{"compound": "β-silicon nitride", "space_group": "P6₃/m", "system": "nitrogen–silicon divacancy (VN–VSi), N site, CN = 3 (Si), d_avg = 1.74 Å, M = 1 μB (q = 0), 0 μB (q = -1), metastable at q = 0", "method": "DFT (r2SCAN)", "remark": "from an extrapolated curve; such values missed their lab check", "structural relaxation energy of the q = 0 state from the atomic positions of the q = -1 state [eV]": 0.61, "Huang-Rhys parameter for charge state 0, from the relaxed geometry of charge state -1": 7.5}
{"compound": "monoclinic hafnia", "space_group": "P2₁/c", "system": "Nb-vacancy pair (NbHf–VO), at the O site with 3 Hf neighbors (average distance 2.08 Å), spin moment 0 μB in the +3 charge state and 1 μB in the +2 charge state", "method": "DD-r2SCAN", "remark": "the pair isn't bound at some charges; such values missed their lab check", "structural relaxation energy of the q = +3 state from the atomic positions of the q = +2 state [eV]": 1.13, "Huang-Rhys parameter for charge state +3, from the relaxed geometry of charge state +2": 27, "accepting-mode phonon energy ħΩ for charge state +3, along the +3/+2 configuration coordinate [meV]": 35, "structural relaxation energy of the q = +2 state from the atomic positions of the q = +3 state [eV]": 1.16, "Huang-Rhys parameter for charge state +2, from the relaxed geometry of charge state +3": 26, "accepting-mode phonon energy ħΩ for charge state +2, along the +3/+2 configuration coordinate [meV]": 38}
{"compound": "4H-silicon carbide", "space_group": "P6₃mc", "system": "Ti interstitial (Tiᵢ), total spin moment of 2 μB in the +2 charge state and 3 μB in the +1 charge state", "method": "DD-r2SCAN", "remark": "such values missed their lab check", "structural relaxation energy of the q = +2 state from the atomic positions of the q = +1 state [eV]": 0.37, "Huang-Rhys parameter for charge state +2, from the relaxed geometry of charge state +1": 5.2, "accepting-mode phonon energy ħΩ for charge state +2, along the +2/+1 configuration coordinate [meV]": 62, "structural relaxation energy of the q = +1 state from the atomic positions of the q = +2 state [eV]": 0.34, "Huang-Rhys parameter for charge state +1, from the relaxed geometry of charge state +2": 4.9, "accepting-mode phonon energy ħΩ for charge state +1, along the +2/+1 configuration coordinate [meV]": 61}
{"compound": "Si (silicon)", "system": "Mn interstitial (Mnᵢ), total spin moment of 5 μB in the +2 charge state and 4 μB in the +1 charge state", "method": "hybrid DFT (HSE06)", "remark": "such values missed their lab check", "structural relaxation energy of the q = +2 state from the atomic positions of the q = +1 state [eV]": 0.08, "Huang-Rhys parameter for charge state +2, from the relaxed geometry of charge state +1": 3.0, "accepting-mode phonon energy ħΩ for charge state +2, along the +2/+1 configuration coordinate [meV]": 28, "structural relaxation energy of the q = +1 state from the atomic positions of the q = +2 state [eV]": 0.08, "Huang-Rhys parameter for charge state +1, from the relaxed geometry of charge state +2": 2.7, "accepting-mode phonon energy ħΩ for charge state +1, along the +2/+1 configuration coordinate [meV]": 28}
{"compound": "alpha-quartz silicon dioxide", "system": "As-vacancy pair (AsSi–VO), M_tot = 1 μ_B at q = +2, M_tot = 0 μ_B at q = +1, metastable state at q = +1", "method": "DD-r2SCAN", "remark": "it has rearranged away from the named sites; an unsure charge correction; such values missed their lab check", "structural relaxation energy of the q = +2 state from the atomic positions of the q = +1 state [eV]": 1.32, "Huang-Rhys parameter for charge state +2, from the relaxed geometry of charge state +1": 34, "accepting-mode phonon energy ħΩ for charge state +2, along the +2/+1 configuration coordinate [meV]": 32, "structural relaxation energy of the q = +1 state from the atomic positions of the q = +2 state [eV]": 1.51, "Huang-Rhys parameter for charge state +1, from the relaxed geometry of charge state +2": 36, "accepting-mode phonon energy ħΩ for charge state +1, along the +2/+1 configuration coordinate [meV]": 35}